DFT results

At the DFT-r2SCAN level, an O atom (bonded to 2 In and 1 Ga; 2.77 Å from the defect) at an O vacancy (charge +2; the missing O was bonded to 3 In; nearest metals In at 2.3 Å, In at 2.4 Å, In at 2.7 Å, Ga at 3.0 Å and Zn at 3.1 Å) in amorphous oxide with a metal composition of In:Ga:Zn = 4:2:3 (remark: such values missed their lab check; a learned potential made the glass; includes a lasting rearrangement of the glass) shows a ¹⁷O NMR quadrupolar coupling parameter C_Q of 4.58 MHz and a η (EFG) of 0.85.
According to PBEsol on r2SCAN+rVV10 geometries, Ga-for-Al substitution at the (21-30) 180° domain wall of wurtzite-structure AlN (IDB* with kinks 2.5 u.c. apart, migration step = shift of the existing kinks, q = 0, A_wall = 123 Å² per defect) (remark: not checked against measurements) has a ΔE‡ of the domain-wall step through the defect, easier direction of 1.388 eV, an energy barrier for the domain wall to step through the defect in the harder direction of 1.388 eV, an Ea for domain-wall motion past the defect (overall, easy direction) of 1.502 eV, an overall DW propagation barrier across the defect site (harder direction) of 1.503 eV and an activation energy for motion of an equal area of pristine domain wall of 1.397 eV.
At the r2SCAN ΔSCF on r2SCAN+rVV10 geometries level, an O atom (in CO2; bonded to C; accepting 2 H bonds from N) of reacted CO2 (turned into CH2NO2 (with NH2 from the slab, on Si)) on amorphous Si3N4 with 4.3 NH2 and 4.3 NH per nm² (coverage 0.86 per nm²) (remark: not checked against measurements; one small patch, and a learned potential made the glass; the surface is metastable, as it has a lower form; other products may be lower) shows a ΔBE(O 1s) vs. O bonded to C in CO₂(g) of -5.21 eV, a ΔBE_initial(O 1s) vs. O bonded to C in CO₂(g) of -3.03 eV and a screening contribution to the O 1s binding energy shift with respect to O bound to C in gaseous CO₂ of -2.18 eV.
According to DFT-r2SCAN, interstitial H in a stack of amorphous Al2O3 between Ru(0001) electrodes (1.1 Å from the electrode's outer plane at interface 1, 10.5×10¹³ per cm²) (remark: one site in one model; only its sign was checked against measurements) has a change in electron barrier height, ΔΦB,n (positive = higher EWF) of 0.00 eV.
At the r2SCAN+rVV10 level, the etch step (*Si)GeH2F + H2O(g) → *SiH + GeH2F(OH)(g) (H2O breaking the last Ge-Si back bond) on (111)-oriented silicon in which every top surface atom carries one H atom (1.15 nm² surface cell) shows a length of the newly formed Si–H bond in the product of 1.50 Å.
At the ωB97M-V/SMD//B3LYP-D4 level, the second intermediate in the aqueous cleavage of the Si-O bond of SiF3-OSi(OH)F2 (a cluster model of SiO2) by water (3 further explicit waters, in pure water, associative path; at this point: adduct) shows a WBI(Si–O_leaving) of 0.64, an intrinsic atomic orbital partial charge on the central silicon atom of 2.02 e and a net atomic charge of the leaving O from IAO population analysis of -1.03 e.
At the LAK on r2SCAN geometries level, R3m InGaZnO₄ with Zr substituted for 6.25% of the In atoms (7.7×10²⁰ cm⁻³) (crystalline, Ga and Zn in distinct layers, ordered neutral dopants, lattice constants fixed at pristine r2SCAN values, SOC neglected) (remark: the same calculation in HSE06 missed its lab check) shows a Fermi energy referenced to the VBM of 2.970 eV, a shift of the absorption edge to higher energy of 1.001 eV, an electron optical mass of 0.397 m_0 and a Drude plasma frequency of 1.63 eV.
At the DFT-HSE06 level, an interfacial Si dangling bond (O₂Si back-bonds) at the Si(110)/SiO₂ interface (1.4 Å into the amorphous SiO2 from interface 1, total charge -1, reaction: Si-H + H in a bond of the channel → bare Si + H2) (remark: one path at one site in one model; the bonds that change differ from those named; the products have a lower arrangement; this method missed its lab check) shows a reverse energy barrier of 0.57 eV and a ΔE_rxn of 1.21 eV.
According to rev-vdW-DF2, the reaction Al(Me-amd)I2* → Al(Me-amd)I* + I* on Al/Co-terminated CoAl(110) (Me-amd: N,N'-dimethylacetamidinate) (remark: this method missed its lab check) has a TS energy vs. gas-phase reactant of -3.37 eV.
At the DFT-PBEsol level, wurtzite ZnO with Li on 8.33% of the cation sites and In on 8.33% of the cation sites (stress-free, one quasi-random Zn40Li4In4O48 cell) (remark: the same calculation in r2SCAN+rVV10 missed its lab check; the gap is narrow, which makes responses unsure) shows an in-plane optical dielectric constant (perpendicular to c) of 5.47 and a high-frequency dielectric constant parallel to the c axis of 5.49.
According to transition-state theory on optB88-vdW//r2SCAN+rVV10, Mo(CO)6 adsorbed on a full inhibitor layer of hexafluoroacetylacetone (enol) (bound by Hhfac → C5HO2F6* + ½ H2; 2.6 per nm²) on bare (110) face of molybdenum (1.54 nm² supercell) (remark: not checked against measurements; with estimated vibrations) has an Arrhenius Ea for molecular desorption at 250 °C of 0.44 eV, a log10(k_des/s⁻¹) for molecular desorption at 150 °C of 11.2, a log10(k_des/s⁻¹) for molecular desorption at 250 °C of 12.2 and a log10(k_des/s⁻¹) for molecular desorption at 350 °C of 12.9.
At the binary-encounter-Bethe (BEB) theory on Hartree-Fock orbitals with an ωB97M-V threshold level, gaseous SiHBr3 (name: tribromosilane) (remark: not checked against measurements) shows an electron collisional ionisation rate coefficient in a Maxwellian plasma with kT_e = 2 eV of 3.1e-16 m³/s, an electron collisional ionisation rate coefficient in a Maxwellian plasma with kT_e = 3 eV of 3e-15 m³/s, an electron collisional ionisation rate coefficient in a Maxwellian plasma with kT_e = 5 eV of 2.1e-14 m³/s and an electron collisional ionisation rate coefficient in a Maxwellian plasma with kT_e = 10 eV of 1.1e-13 m³/s.
According to r2SCAN+rVV10 on rescaled rev-vdW-DF2 geometries, interstitial carbon just below the Al/Sc-terminated (111) surface of Al₃Sc (C in its lowest-energy position at depths up to 2.15 Å, 1.1 atoms nm⁻²) (remark: the same calculation in rev-vdW-DF2 missed its lab check on pure metals) has an energy of absorption of carbon with respect to gaseous CH₄ minus 2 H₂ (negative when exothermic) of 1.55 eV and an energy difference ΔE with respect to C at the surface adsorption site of -0.39 eV.
According to PBEsol ΔSCF on r2SCAN+rVV10 geometries, a Cl atom (in ClMoO2; bonded to Mo, and to Hf of the surface) of reacted MoO2Cl2 (split into ClMoO2 (on Hf and O) and Cl (on Hf)) on clean (001) face of HfO₂ in the monoclinic phase (adsorbed at an areal density of 0.95/nm²) (remark: its lab check passed, but had no case like this; the surface is metastable, as it has a lower form; other products may be lower) has a Cl 2p3/2 binding energy (referenced to the vacuum level of the adsorbate-free surface, calibrated to one measured line) of 203.96 eV.
At the CCSD(T)//ωB97X-D3(BJ) level, the gas-phase DEA reaction AsClBr + e⁻ → AsCl + Br⁻ (remark: not checked against measurements) shows a 0 K thermochemical limit for the reaction of -0.75 eV.
According to transition-state theory on ωB97M-V//PBE0-D3(BJ), the gas-phase reaction In(NHtBu)3 → In(NH2)(NHtBu)2 + Me2C=CH2 (remark: not checked against measurements) has a log10(k∞/s⁻¹) at 200 °C of -16.0, a log10(k∞/s⁻¹) at 300 °C of -10.9 and a log10(k∞/s⁻¹) at 400 °C of -7.3.
According to DFT-r2SCAN, C [Fd-3m] (in shear on (111) along [-1-12], other stresses relaxed) has a strain along the plane normal under 1.4% shear of 0.0 %, a strain along the plane normal under 3.5% shear of 0.1 %, a strain along the plane normal under 7% shear of 0.2 %, a strain along the plane normal under 10.5% shear of 0.6 %, a strain along the plane normal under 14% shear of 1.1 % and a strain along the plane normal under 17.5% shear of 1.7 %.
At the transition-state theory on r2SCAN+rVV10 level, the reaction Hf(NMe2)4 → C8H23HfN4* + H* (by C-H scission; Hf(NMe2)4 = tetrakis(dimethylamido)hafnium) at a full inhibitor layer of (dimethylamino)trimethylsilane (bound by SiMe3(NMe2) → SiC5H14N* + ½ H2; 1.8 per nm²), less one molecule per cell, on bare (111) face of platinum (supercell area 1.67 nm², p_gas = 10 Pa) (remark: not checked against measurements; with estimated vibrations) shows an Arrhenius activation energy referenced to the adsorbed state at 250 °C of 0.78 eV, a log10 of the attempt frequency for reaction from the adsorbed state in s⁻¹ at 250 °C of 13.1, a log10 of the rate constant from the adsorbed state in s⁻¹ at 250 °C of 5.6, a log10 of the back-reaction rate constant in s⁻¹ at 250 °C of 3.5 and a log10 of the reactive sticking probability at 250 °C of 0.0.
According to CCSD(T)//ωB97X-D3(BJ), the electron-induced dipolar dissociation of gaseous WO₂Br into Br⁻ and WO₂⁺ (remark: not checked against measurements; some of this molecule's thresholds have a large triples correction) has a 0 K thermochemical limit for the reaction of 9.54 eV.
At the DFT-r2SCAN level, a Zn atom (bonded to 4 O; 3.88 Å from the defect) at an O vacancy (charge +2; the missing O was bonded to 2 In and 1 Ga; nearest metals In at 2.1 Å, In at 2.3 Å, Ga at 2.7 Å, Ga at 3.3 Å and Ga at 3.9 Å) in low-density a-InGaZnO₄ model with ρ = 4.75 g·cm⁻³ (remark: such values missed their lab check; a learned potential made the glass) shows a QCC C_Q for Zn-67 of -25.7 MHz and a η (EFG) of 0.76.
At the r2SCAN+rVV10 level, a free-standing (010) film of 8 cation layers cut from polar orthorhombic (Pca21) Hf0.5Zr0.5O2 (polar axis c, Hf and Zr in alternate planes, with 2 × (O replaced by 2 F) on each face per 27 Å² cell) (remark: the same calculation in HSE06 missed its lab check; the k-mesh can miss a band edge) shows a bulk-referenced ionization potential (average of the two surfaces) of 7.81 eV.
According to CCSD(T) with measured sublimation enthalpies and rev-vdW-DF2's formation energy of the solid, the net deposition reaction Ni(CH₂CHCH₂)₂ (g) + 2⁄3 Si₃H₈ (g) -> NiSi₂ (s) + 2 CH₃CHCH₂ (g) + 5⁄3 H₂ (g) has a ΔHr at 298 K of -3.19 eV.
At the r2SCAN on r2SCAN+rVV10 geometries level, a vacuum-separated ZrO₂ (-111) slab containing 5 cation layers and constructed from the monoclinic structure (space group P21/c) (biaxially strained by +3%, no adsorbates) (remark: not checked against measurements) shows an E_surf (mean of both faces, relative to the equally strained crystal) of 1.26 J/m2, an E − E_bulk(monoclinic P21/c, unstrained) of 426.1 meV per cation, a bulk energy difference ΔE (equally strained parent crystal minus unstrained monoclinic P21/c) of 56.9 meV per cation and an absolute vacuum-level difference between the two surfaces of 0.00 eV.
At the scalar-relativistic PBE0 level, an isolated neutral Fe–As atom pair (lowest state found, referenced to the free atoms) (remark: not checked against measurements) shows an interaction potential at an internuclear distance of 1.2 Å of 38.64 eV, an interaction potential at an internuclear distance of 1.3 Å of 23.77 eV, an interaction potential at an internuclear distance of 1.4 Å of 14.16 eV, an interaction potential at an internuclear distance of 1.5 Å of 8.103 eV, an interaction potential at an internuclear distance of 1.6 Å of 4.285 eV and an interaction potential at an internuclear distance of 1.8 Å of 0.185 eV.